Calculated properties

- gas-phase reaction [RuCp(CO)2]2 → 2 RuCp(CO)2: a collision-limit estimate on ωB97M(2)//PBE0-D3(BJ) (remark: not checked against measurements) log10 of an upper bound on the high-pressure rate constant in s⁻¹ at 200 °C -6.3, log10 of an upper bound on the high-pressure rate constant in s⁻¹ at 300 °C -1.6, log10 of an upper bound on the high-pressure rate constant in s⁻¹ at 400 °C 1.7
- gas-phase reaction MoF5(OEt) → MoF5 + OEt: a collision-limit estimate on PBE0-D3(BJ) (remark: not checked against measurements) log10 of an upper bound on the high-pressure rate constant in s⁻¹ at 200 °C -7.7, log10 of an upper bound on the high-pressure rate constant in s⁻¹ at 300 °C -2.8, log10 of an upper bound on the high-pressure rate constant in s⁻¹ at 400 °C 0.6
- gas-phase reaction Mo(CO)5(py) → Mo(CO)5 + pyridine, py: pyridine: a collision-limit estimate on r2SCAN-D4//PBE0-D3(BJ) (remark: not checked against measurements) log10 of an upper bound on the high-pressure rate constant in s⁻¹ at 200 °C 3.4, log10 of an upper bound on the high-pressure rate constant in s⁻¹ at 300 °C 6.1, log10 of an upper bound on the high-pressure rate constant in s⁻¹ at 400 °C 8.0
- the gas-phase reaction LiMe → Li + Me: a collision-limit estimate on CCSD(T)//PBE0-D3(BJ) (remark: not checked against measurements) log10 of an upper bound on the high-pressure rate constant in s⁻¹ at 200 °C -6.2, log10 of an upper bound on the high-pressure rate constant in s⁻¹ at 300 °C -2.3, log10 of an upper bound on the high-pressure rate constant in s⁻¹ at 400 °C 0.3
- gas-phase reaction Ti(NMe2)2(OiPr)2 → Ti(NMe2)(OiPr)2 + NMe2: a collision-limit estimate on r2SCAN-D4//PBE0-D3(BJ) (remark: not checked against measurements) log10 of an upper bound on the high-pressure rate constant in s⁻¹ at 200 °C -13.0, log10 of an upper bound on the high-pressure rate constant in s⁻¹ at 300 °C -7.2, log10 of an upper bound on the high-pressure rate constant in s⁻¹ at 400 °C -3.1
- gas-phase reaction ZnCl(NH2) → ZnCl + NH2: a collision-limit estimate on ωB97M-V//PBE0-D3(BJ) (remark: not checked against measurements) log10 of an upper bound on the high-pressure rate constant in s⁻¹ at 200 °C -20.5, log10 of an upper bound on the high-pressure rate constant in s⁻¹ at 300 °C -13.9, log10 of an upper bound on the high-pressure rate constant in s⁻¹ at 400 °C -9.3
- gas-phase reaction GaMe2(OiPr) → GaMe2 + OiPr: a collision-limit estimate on ωB97M-V//PBE0-D3(BJ) (remark: not checked against measurements) log10 of an upper bound on the high-pressure rate constant in s⁻¹ at 200 °C -25.1, log10 of an upper bound on the high-pressure rate constant in s⁻¹ at 300 °C -17.3, log10 of an upper bound on the high-pressure rate constant in s⁻¹ at 400 °C -11.9
- gas-phase reaction InMe3(thf) → InMe3 + THF, thf: tetrahydrofuran: a collision-limit estimate on PBE0-D3(BJ) (remark: not checked against measurements; at the collision or kT/h limit) log10 of an upper bound on the high-pressure rate constant in s⁻¹ at 300 °C 13.1
- gas-phase reaction BCl2(StBu) → BCl2 + StBu: a collision-limit estimate on ωB97M(2)//PBE0-D3(BJ) (remark: not checked against measurements) log10 of an upper bound on the high-pressure rate constant in s⁻¹ at 200 °C -28.1, log10 of an upper bound on the high-pressure rate constant in s⁻¹ at 300 °C -19.8, log10 of an upper bound on the high-pressure rate constant in s⁻¹ at 400 °C -13.9
- gas-phase reaction Pt(CO)3(NH3) → Pt(CO)2(NH3) + CO: a collision-limit estimate on ωB97M(2)//PBE0-D3(BJ) (remark: not checked against measurements; at the collision or kT/h limit) log10 of an upper bound on the high-pressure rate constant in s⁻¹ at 400 °C 13.1
- the gas-phase reaction Fe(Me-amd)3 → Fe(Me-amd)2 + Me-amd, Me-amd: N,N'-dimethylacetamidinato: a collision-limit estimate on ωB97M-V//PBE0-D3(BJ) (remark: not checked against measurements; a ground state's spin is unsure) log10 of an upper bound on the high-pressure rate constant in s⁻¹ at 200 °C 0.5, log10 of an upper bound on the high-pressure rate constant in s⁻¹ at 300 °C 3.9, log10 of an upper bound on the high-pressure rate constant in s⁻¹ at 400 °C 6.3
- gas-phase reaction Sr(iPrCp)2 → Sr(iPrCp) + iPrCp: a collision-limit estimate on CCSD(T)//PBE0-D3(BJ) (remark: not checked against measurements) log10 of an upper bound on the high-pressure rate constant in s⁻¹ at 200 °C -21.2, log10 of an upper bound on the high-pressure rate constant in s⁻¹ at 300 °C -13.9, log10 of an upper bound on the high-pressure rate constant in s⁻¹ at 400 °C -8.7
- gas-phase reaction ZrCl(NH2)3 → ZrCl(NH2)2 + NH2: a collision-limit estimate on CCSD(T)//PBE0-D3(BJ) (remark: not checked against measurements) log10 of an upper bound on the high-pressure rate constant in s⁻¹ at 200 °C -27.4, log10 of an upper bound on the high-pressure rate constant in s⁻¹ at 300 °C -19.5, log10 of an upper bound on the high-pressure rate constant in s⁻¹ at 400 °C -13.9
- the gas-phase reaction [InH2(SH)]2 → 2 InH2(SH): a collision-limit estimate on CCSD(T)//PBE0-D3(BJ) (remark: not checked against measurements) log10 of an upper bound on the high-pressure rate constant in s⁻¹ at 200 °C 3.6, log10 of an upper bound on the high-pressure rate constant in s⁻¹ at 300 °C 6.2, log10 of an upper bound on the high-pressure rate constant in s⁻¹ at 400 °C 8.1
- gas-phase reaction Cu(OH) → Cu + OH: a collision-limit estimate on r2SCAN-D4//PBE0-D3(BJ) (remark: not checked against measurements) log10 of an upper bound on the high-pressure rate constant in s⁻¹ at 200 °C -19.2, log10 of an upper bound on the high-pressure rate constant in s⁻¹ at 300 °C -13.1, log10 of an upper bound on the high-pressure rate constant in s⁻¹ at 400 °C -8.9
- the gas-phase reaction Zr(NMe2) → Zr + NMe2: a collision-limit estimate on r2SCAN-D4//PBE0-D3(BJ) (remark: not checked against measurements; a ground state's spin is unsure; spin-orbit coupling is treated only roughly) log10 of an upper bound on the high-pressure rate constant in s⁻¹ at 200 °C -19.4, log10 of an upper bound on the high-pressure rate constant in s⁻¹ at 300 °C -13.1, log10 of an upper bound on the high-pressure rate constant in s⁻¹ at 400 °C -8.6